We ran HSE on Al3Ni2Pt (P-3m1, trigonal) and found that its calculated electronic band gap is 0.00 eV.
When Sc2Mo2Cr7Co (Cmm2) (close pair) is calculated with AM05, the density of states within about 0.4 eV of the Fermi energy is 1.055 states/eV per atom.
We ran MACE-MPA-0 (machine-learned potential) on a neutral Ag interstitial in AgAu4 (I4/mmm, tetragonal) (25-atom simulation cell, Ag-rich chemical potentials) and found that its energy of formation is 3.25 eV.
We ran GAM on Pt-site Na (site 3 of 3) in tetragonal AlPt3 (P4/mbm, tetragonal) (Na doping level: 8.33%) and found that its density of states within about 0.4 eV of the Fermi energy is 0.494 states/eV per atom.
We ran GGA-PBEsol on AgCs5O2Te (P4/mmm, tetragonal) and found that its conduction-band effective mass is 0.48 m₀.
We ran GGA-PBEsol on SnSrS2 (P2_1/m, monoclinic) and found that its bulk modulus K is 46 GPa.
We ran MS-PBEl on a neutral vacant Bi site in BiBa2 (I4/mmm, tetragonal) (calculated in a cell of 30 atoms) and found that its density of states within about 0.4 eV of the Fermi energy is 0.758 states/eV per atom.
When a neutral vacant Ga site (next to 3 As and 1 P) in Ga3InP2As2 (P3m1, trigonal) (calculated in a cell of 32 atoms) is calculated with PBE0 (remark: doubtful: a hybrid seldom loses a moment, so this one has probably kept a false state from its start), the calculated largest gap near EF is 0.986 eV, the calculated energy gap between occupied and unoccupied states is 0.000 eV, the net spin magnetization integrated over the cell is 0.000 μB and the largest on-site spin moment is 0.000 μB.
When the (11-20) surface of Zn2AgAu2Sr (P-3m1, trigonal) (t_film = 4.5 Å) is calculated with optPBE-vdW (remark: doubtful: it includes the strain energy of another functional's geometry), the surface energy per unit area is 0.78 J m⁻².
When In-site Tl (10-fold site) in In11Sr3 (C2/m, monoclinic) (1 out of 22) is calculated with GGA-PBEsol, the unit-cell parameter a is 12.24 Å, the length of lattice vector b is 14.20 Å, the c-axis length is 4.862 Å, the mean distance between the dopant and its 10 nearest neighbours is 3.253 Å and the lattice volume change on a per-atom basis is 0.553 %.
When the (110) surface of Au4Ta (I4/mmm, tetragonal) (t_film = 4.1 Å) is calculated with HSE (remark: doubtful: it includes the strain energy of another functional's geometry), the surface energy per unit area is 1.38 J m⁻².
When the (010) surface of AuY6Se5 (C2/m, monoclinic) (t_film = 18.2 Å) is calculated with SOGGA (remark: doubtful: it includes the strain energy of another functional's geometry), the surface energy per unit area is 1.08 J m⁻².
We ran r²SCAN+rVV10 on Sc substituting for Zr in Zr2WTiTe8 (P-1) (1 in 6) and found that its density of states within about 0.4 eV of the Fermi energy is 0.485 states/eV per atom.
We ran HSE on Bi2Ca2Te3SeBr2 (Cm, monoclinic) (remark: doubtful: it includes the strain energy of another functional's geometry) and found that its mixing enthalpy with respect to C2/m CaBiSe2Br and C2/m CaBiTe2Br is 0.519 meV per atom.
We ran PBEsol+DMFT on V5Cs2O13 (I4mm, tetragonal) and found that its largest lasting magnetic moment of any d shell in the paramagnetic regime is 0.837 μB and its largest equal-time local magnetic moment of any d shell is 1.614 μB.
When the (110) surface of HgBeS2 (I-42d, tetragonal) (t_film = 7.7 Å) is calculated with r²SCAN, the surface energy per unit area is 0.40 J m⁻².
When the (100) surface of NiVBaP2 (I-4m2, tetragonal) (t_film = 7.7 Å) is calculated with HSE, the ionization energy is 3.89 eV.
When Hf-site Zr in Pd4HfCa3 (P4/mmm, tetragonal) (1 out of 4) is calculated with r²SCAN (remark: doubtful), the density of states within about 0.4 eV of the Fermi energy is 0.482 states/eV per atom.
When Al-site Co in AlScO3 perovskite (1 out of 8) is calculated with HSE, the unit-cell parameter a is 5.214 Å, the length of lattice vector b is 7.199 Å, the c-axis length is 4.923 Å, the mean distance between the dopant and its 6 nearest neighbours is 1.908 Å and the lattice volume change on a per-atom basis is -0.092 %.
We ran GGA-PBEsol on the (110) surface of CaLaZn (I4mm) (5.1 Å film) and found that its work function φ is 3.07 eV.
We ran r²SCAN on the (10-10) surface of Sn2ZnHf6 (P-62m, hexagonal) (t_film = 19.8 Å) and found that its surface energy per unit area is 1.94 J m⁻².
We ran GW (G0W0 from r²SCAN) on Al-site Cd in calcium titanate-type Al2MgO4 (1 out of 20) and found that its calculated largest gap near EF is 5.192 eV and its calculated energy gap between occupied and unoccupied states is 1.997 eV.
When MoW2NbS8 (Pmm2, orthorhombic) is calculated with LDA, the density of states within about 0.4 eV of the Fermi energy is 0.300 states/eV per atom.
We ran r²SCAN+rVV10 on BeSr3N2O (P4/mmm, tetragonal) and found that its calculated direct band gap is 1.558 eV.
When In4NP2As (Pmm2, orthorhombic) is calculated with r²SCAN, the density of states within about 0.4 eV of the Fermi energy is 0.031 states/eV per atom.
When the (110) surface of MnSn4Te5 (I4) (13.8 Å film) is calculated with HSE (remark: not the ground state), the net magnetic moment μ is 0.50 μB per atom.
We ran HSE on a freestanding sheet of ZnPb2O2Cl2 (C2/m, monoclinic) (layer count 1) and found that its electron affinity χ is 2.12 eV.
We ran MACE-MPA-0 (machine-learned potential) on Zn2AuSrGe (Fmm2, orthorhombic) and found that its elastic stiffness c44 is 31.37 GPa, its Poisson's ratio (Hill) is 0.326, its longitudinal wave velocity of the polycrystalline aggregate is 3.541 km s⁻¹, its transverse sound velocity vt of the polycrystalline aggregate is 1.800 km s⁻¹ and its Debye temperature ΘD from the average sound velocity is 216.9 K.
Experimentally, TeO2 (P41212) has a refractive index of 2.35. When TeO2 (Pmc2_1, orthorhombic) is calculated with evGW@r²SCAN, the optical absorption threshold at 10 per micron is 5.412 eV, the 589 nm reflectivity is 12.71 %, the RI at 589 nm is 2.108, the optical constant k at λ = 589 nm is 0.000, the RI at 193 nm is 2.879 and the optical constant k at λ = 193 nm is 1.059.
When Al-site Mn in AlNb2C MAX phase (P6_3/mmc, hexagonal) (1 out of 8) is calculated with PET-OMat-S (machine-learned potential), the substitution energy E_sub is 1.43 eV.
We ran HSE06+D3(BJ) on Se-site Br (site 2 of 2) in PtSn4S8Se2 (Cm, monoclinic) (1 out of 4) and found that its calculated largest gap near EF is 1.696 eV and its calculated energy gap between occupied and unoccupied states is 0.000 eV.
When GaAl2P3 (Cmc21) is calculated with optB86b-vdW (remark: doubtful: it includes the strain energy of another functional's geometry), the ΔHf is -0.57 eV per atom.